Computed values

Calculations on MgTe2 [Pnnm] with DFT-r2SCAN yield a density of 5.07 g/cm³, an energy above competing phases of 40 meV/atom and a cohesive energy of 2.76 eV/atom.
With DFT-HSE06, we obtain for LaSbSe [Pnma] a theoretical band gap of 0.0 eV.